{"compound": "gas-phase reaction BMe2(OPh) → BMe2 + OPh", "method": "PBE0-D3(BJ)", "B-L bond length in the reactant (L = leaving ligand, bound through O) [Å]": 1.371, "total Wiberg-Mayer bond order to the leaving ligand": 1.15, "relaxed force constant of the breaking bond [N/m]": 573, "atoms-in-molecules (AIM) charge on the leaving ligand in the reactant [e]": -0.79, "electronic dissociation energy to unrelaxed fragments [kJ mol⁻¹]": 528}
{"compound": "reaction H₂O + Si(OH)₃(OSi(OH)₃) → 2 Si(OH)₄ in aqueous solution", "system": "1 molar in pure water, molecules treated as undissociated, explicit solvent omitted", "method": "DLPNO-CCSD(T)/CBS//B3LYP-D4 plus ωB97M-V/SMD solvation", "remark": "checked against only a few measurements", "ΔrG(25 °C) [kJ mol⁻¹]": 1.7}